First-principles data

Task: estimate the r2SCAN+rVV10 result for Pb$_3$Sn$_2$GeTe$_6$ (P$\bar{3}$m1).
Answer: density 7.35 g/cm³, energy above competing phases 22 meV/atom and cohesive energy 3.27 eV/atom

Q: What does r2SCAN+U give for Ni$_2$Rh$_2$O$_5$ (P321)?
A: The density is 7.40 g/cm³ and the energy above competing phases is 47 meV/atom.

Q: What does r2SCAN+rVV10 give for TiSb$_2$O$_7$ (P2$_1$2$_1$2) (no spin)?
A: The density is 6.04 g/cm³ and the cohesive energy is 5.09 eV/atom.

Task: estimate the r2SCAN+rVV10 result for cadmium(II) telluride (Pa$\bar{3}$).
Answer: energy of formation -0.46 eV/atom
Measurements on CdTe (F-43m) find a formation enthalpy of -92.5 kJ/mol, or -0.479 eV/atom (single crystal, 298 K).

Task: estimate the r2SCAN result for Al$_2$Hf$_3$N$_5$ (P6$_3$/mmc).
Answer: volume 11.7 Å³/atom

Q: What does r2SCAN give for TiTa2AgZnSn2Ge (I4)?
A: The volume is 18.4 Å³/atom.

Task: estimate the r2SCAN+U result for FeCrO3 (Pnma).
Answer: bulk modulus 169 GPa

Task: estimate the r2SCAN result for Cs$_{48}$CrAg$_{15}$Te$_{16}$ (I4mm).
Answer: volume 54.0 Å³/atom

Task: estimate the r2SCAN result for Co4Ni7PdH (P4/mmm).
Answer: net moment 0.94 μB/atom

Task: estimate the r2SCAN result for PdRuMoO$_6$ (P4$_2$nm).
Answer: density 6.65 g/cm³, energy above competing phases 108 meV/atom, cohesive energy 5.01 eV/atom and states at Fermi level 0.17 per eV per atom

Task: estimate the r2SCAN+rVV10 result for Ir$_2$SiO$_7$ (P2).
Answer: density 7.40 g/cm³, energy above competing phases 75 meV/atom, cohesive energy 5.44 eV/atom and states at Fermi level 0.32 per eV per atom

Q: What does r2SCAN+U give for LaV3O6 (P63)?
A: The density is 5.48 g/cm³ and the energy above competing phases is 80 meV/atom.

Task: estimate the r2SCAN result for the ZrTiCr$_2$As$_2$(111) surface (Pmc2$_1$).
Answer: surface energy 1.63 J/m2

Q: What does r2SCAN+U give for Cu$_2$ZnNiO$_5$ (P2/m)?
A: The energy above competing phases is 28 meV/atom and the states at Fermi level is 0.07 per eV per atom.

Q: What does r2SCAN+U give for Fe$_3$TiO$_6$ (Pna2$_1$)?
A: The energy of formation is -2.09 eV/atom.

Task: estimate the r2SCAN result for Sr$_2$In$_3$N$_2$ (P2$_1$/m).
Answer: energy of formation -0.45 eV/atom

Q: What does r2SCAN give for the SrCu$_4$As$_2$(11$\bar{2}$0) surface (R$\bar{3}$m)?
A: The work function is 3.84 eV.

Q: What does HSE06 give for Cr2W2O9 (Pmmn)?
A: The calculated least direct gap is 2.02 eV.

Q: What does r2SCAN+rVV10 give for CoScVS$_4$ (I$\bar{4}$2d)?
A: The density is 3.61 g/cm³, the energy above competing phases is 49 meV/atom and the cohesive energy is 5.12 eV/atom.

Q: What does r2SCAN give for Mn3Al2 (R3)?
A: The volume is 14.6 Å³/atom.

Task: estimate the r2SCAN result for YFe4Si2 (Pnnm).
Answer: net moment 1.31 μB/atom

Task: estimate the r2SCAN result for Fe3Sn7 (Im-3m) (no spin).
Answer: volume 19.3 Å³/atom

Q: What does PBEsol give for Hf$_4$VC$_3$As$_2$ (P$\bar{3}$m1)?
A: The calculated band gap is 0.00 eV.

Task: estimate the r2SCAN+U result for PrEuTiO4 (Pca21) (remark: 4f moments left out; the magnetic order is undecided).
Answer: largest atomic moment 6.60 μB, magnetisation 0.92 T and lead of parallel spins over the best other order 0.0 meV per magnetic atom